{"formula": "monoclinic hafnium oxide", "case": "Ti-for-Hf substitution complexed with a native O interstitial, charge +1, spin 1/2, about C1 symmetry, nucleus: Ti with 7 O at 1.88 to 2.28 Å, part of the defect, 2.96 Å from the atom with the most spin", "xc": "DD-PBE0 on HSE06 geometries", "spin density integrated over the atom's Voronoi cell [electrons]": -0.005}